Simulation summary

formula & system & method & remark & result \\
\hline
adsorbed Cr(CO)₆ on unpassivated Si(100) with a p(2×2) buckled-dimer reconstruction & molecular adsorbate, areal density 0.85 nm⁻² & HSE06-D3//r²SCAN+rVV10 & the same calculation in r2SCAN+rVV10 missed its lab check & adsorption energy (negative if bound) -0.67 eV \\
AlH(CH₃)₂/RuAl(100) (Al-terminated) & - & r²SCAN+rVV10//rev-vdW-DF2 & the same calculation in rev-vdW-DF2 missed its lab check & adsorption energy (negative if bound) -2.23 eV; formation energy (against Al(s), CH4(g) and H2(g)) -0.28 eV \\
Ru(chd)(CO)3 adsorbed on Ru(0001) precovered with 3.8 NH per nm² & 1.59 nm² cell, chd: 1,3-cyclohexadiene & optB88-vdW//rev-vdW-DF2 & the same calculation in rev-vdW-DF2 missed its lab check on clean surfaces & adsorption energy (negative if bound) -3.00 eV; change in adsorption energy from the clean surface (positive if weaker) 0.45 eV \\
Al(hfac)I2 adsorbed on Al-terminated θ-CuAl2(001) & hfac: hexafluoroacetylacetonate & RPBE//rev-vdW-DF2 & the same calculation in rev-vdW-DF2 missed its lab check; an adsorbate has partly split; some starts fell apart, so it may be short-lived & adsorption energy (negative if bound) -1.04 eV; formation energy (against Al(s), HI(g), H2O(g), CH4(g), HF(g) and H2(g)) 6.94 eV \\